First-principles data

Er2Pd3Ga5 in Cmc21, no. 36 / r2SCAN / atomic volume 18 Å3/atom
MgScAlO4 in P2/m, no. 10 / r2SCAN / volumetric mass density 3.54 g cm⁻³ / E_compound − E_competing phases 36 meV/atom / atomization energy per atom 6.35 eV per atom
MgZnO2 in Pna21 / r²SCAN with independent particles and HSE06's gap / Abbe coefficient 28.8 / variation of the optical absorption onset with polarisation 0.03 eV / ion-clamped dielectric constant within the independent-particle approximation (IPA) 3.12 / maximum theoretical power conversion efficiency (PCE) of a solar absorber layer 500 nm thick 0.1 % / α(589 nm) 0.00 per μm
Mn2Sn3O8 in C2/m, no. 12 / r²SCAN+U / volumetric mass density 5.83 g cm⁻³ / E_compound − E_competing phases 57 meV/atom
Zr2CuGe4 in Cmcm, (151) surface / r²SCAN+rVV10 / specific surface energy 1.8 J/m²
Hf7TiO16 in P-1, no. 2 / r²SCANh / electronic part of the relative permittivity (εel) 4.56 / lowest Γ-point optical vibrational wavenumber 84 1/cm / highest zone-centre vibrational frequency including the LO shift 821 1/cm
antifluorite diberyllium carbide / AMSET (on r²SCAN's bands) / electron drift mobility in the photodiode 2185.6 cm²/(V s) / hole mobility in the photodiode 1414.4 cm²/(V s)
Zr2PtSi2(121) surface in Immm, no. 71 / r2SCAN / E_vac − EF 4.2 eV
Cu2CdSiSe4 in Pmn21, no. 31 / HSE06 / theoretical band gap 1.6 eV
Mg2CdSe3 in Cc, no. 9 / r²SCANh / electronic part of the relative permittivity (εel) 4.68 / lowest Γ-point optical vibrational wavenumber 44 1/cm / highest zone-centre vibrational frequency including the LO shift 326 1/cm
LiPdTl4 in I4/mcm, no. 140 / r2SCAN / atomic volume 24 Å3/atom
mercury(II) sulfide in P63mc, no. 186 / r2SCAN / formation energy -0.2 eV per atom; vs measured: HgS (P3121): formation enthalpy -58.2 kJ/mol (298 K, red form)
Rb2HgAsBr6 in Fm-3m, no. 225 / r2SCAN / theoretical band gap 0.0 eV
K4BeP2 in R-3m, temperature: 300 / Boltzmann equation in PET-MAD, on a structure that the potential relaxed and DFT didn't / directionally averaged lattice contribution to the thermal conductivity at 300 K (MLFF + BTE) 1.43 W/(m K) / lattice thermal conductivity along the most conductive direction at 300 K from the Boltzmann transport equation with a machine-learned potential 1.43 W/(m K) / lowest directional lattice thermal conductivity at 300 K from the Boltzmann transport equation with a machine-learning interatomic potential 1.42 W/(m K) / κL anisotropy (max/min) at 300 K from the phonon BTE with an ML potential 1.00 / directionally averaged lattice thermal conductivity κL of the isotopically pure crystal at 300 K from the phonon BTE with an ML potential 1.43 W/(m K) / average phonon linewidth-to-frequency ratio at 300 K from the Boltzmann transport equation with a machine-learned interatomic potential 4.41 %
Ca5Si2Sb in I4/mcm, no. 140 / PBEsol / elastic shear modulus 32 GPa / modulus of elasticity in tension 77 GPa
hexagonal ErGaO3 / r²SCANh (remark: 4f levels left out) / theoretical direct band gap 4.61 eV